[vdW-DF2] V2Zr2HfN5 (space group R-3m, rhombohedral), neutral vacancy on the hafnium sublattice (v_Hf), supercell of 40 atoms: density of states within about 0.4 eV of the Fermi level = 0.465 states/eV per atom, net spin moment of the cell = 0.028 μB, largest spin moment on one atom = 0.003 μB
[DFT (r2SCAN)] Bi3Sc8AsTe4 (space group R-3m, rhombohedral): density of states within about 0.4 eV of the Fermi level = 0.529 states/eV per atom
[hybrid DFT (HSE06)] Sn3InTe4 (space group P4/mmm, tetragonal), germanium substitutional on tin (Ge_Sn) (site 1 of 2), 1-in-12 replacement: density of states within about 0.4 eV of the Fermi level = 0.205 states/eV per atom
[HSE12s] Ga2AuPdSr (space group Cmme, orthorhombic): density of states within about 0.4 eV of the Fermi level = 0.418 states/eV per atom
[OFR2] MoHfSb (space group I4/mmm, tetragonal), rhenium substitutional on molybdenum (Re_Mo), 10% Re doping: density of states within about 0.4 eV of the Fermi level = 0.389 states/eV per atom
[rev-vdW-DF2] Mg7Au (space group Fm-3m), Pb substituting for Mg (next to 12 Mg), 1 in 56 (remark: doubtful): density of states within about 0.4 eV of the Fermi level = 0.430 states/eV per atom
[vdW-DF-C09] Ga2Ir3La3 (space group P21/m, monoclinic): density of states within about 0.4 eV of the Fermi level = 0.653 states/eV per atom
[AM05] L21 SnCo2Mn: density of states within about 0.4 eV of the Fermi level = 0.514 states/eV per atom, spin polarisation near the Fermi level = 33.67 %, largest spin moment on one atom = 3.153 μB; vs measured: ordered moment 4 μB (L2_1, for Mn)
[DFT (r2SCAN)] LaYIrZn (space group F-43m), Lu substituting for La, 1 in 8: density of states within about 0.4 eV of the Fermi level = 0.537 states/eV per atom
[DFT (r2SCAN)] NiCo2Ir (space group P4/mmm, tetragonal): density of states within about 0.4 eV of the Fermi level = 0.843 states/eV per atom, spin polarisation near the Fermi level = -41.24 %, largest spin moment on one atom = 2.120 μB
[DFT (r2SCAN)] Ca3GeN (space group Pm-3m), Si substituting for Ge, 1 in 8: density of states within about 0.4 eV of the Fermi level = 0.641 states/eV per atom
[SCAN] Ti8C4N3O (space group R-3m, rhombohedral), neutral oxygen interstitial (O_i), supercell of 32 atoms: density of states within about 0.4 eV of the Fermi level = 0.319 states/eV per atom
[DFT (r2SCAN)] Al3GaN3As (space group P3m1, trigonal), neutral vacancy on the nitrogen sublattice (V_N) (next to 1 Al and 3 Ga), supercell of 32 atoms: density of states within about 0.4 eV of the Fermi level = 0.122 states/eV per atom
[HISS] CuPt8 (space group I4/mmm, tetragonal): density of states within about 0.4 eV of the Fermi level = 0.639 states/eV per atom
[DFT (PBEsol)] niobium gallium carbide MAX phase (space group P63/mmc, hexagonal), magnesium substitutional on niobium (Mg_Nb), 1-in-16 replacement: density of states within about 0.4 eV of the Fermi level = 0.377 states/eV per atom
[optB88-vdW] TiNb2Ru4Al (space group R-3m), neutral C interstitial, 32-atom cell: density of states within about 0.4 eV of the Fermi level = 0.436 states/eV per atom
[HISS] GaCu2Ti3 (space group P4/mmm, tetragonal): density of states within about 0.4 eV of the Fermi level = 0.719 states/eV per atom
[DFT (PBEsol)] Pt7Nb (space group C2/m, monoclinic), neutral vacancy on the platinum sublattice (V_Pt) (next to 1 Nb and 11 Pt), supercell of 32 atoms: density of states within about 0.4 eV of the Fermi level = 0.866 states/eV per atom
[optB86b-vdW] Al3GaPt4La2 (space group P-4m2, tetragonal): density of states within about 0.4 eV of the Fermi level = 0.699 states/eV per atom
[hybrid DFT (HSE06)] Hf4Zr2CN5 (space group C2/m), As substituting for N (site 2 of 3), 1 in 15: density of states within about 0.4 eV of the Fermi level = 0.236 states/eV per atom
[v2-sregTM] BiInMg (space group Pnma, orthorhombic): density of states within about 0.4 eV of the Fermi level = 0.253 states/eV per atom
[hybrid DFT (HSE06)] Al6CoSi2 (space group P-62m, hexagonal), germanium substitutional on silicon (Ge_Si), 16.7% Ge doping: density of states within about 0.4 eV of the Fermi level = 0.196 states/eV per atom
[r2SCAN+D3(BJ)] Zr3S3Se2Te (space group P3m1, trigonal), tantalum substitutional on zirconium (Ta_Zr) (next to 6 S), 1-in-12 replacement: density of states within about 0.4 eV of the Fermi level = 0.300 states/eV per atom
[hybrid DFT (HSE06)] Al4NAs3 (space group C2, monoclinic): density of states within about 0.4 eV of the Fermi level = 0.081 states/eV per atom